{"formula": "hexagonal AlMo4GeC2", "sg": "P-6m2", "case": "Sb at the Ge position (SbGe), 1 of 4 replaced", "xc": "PBEsol", "density of states within about 0.4 eV of the Fermi level [states/eV per atom]": 0.602}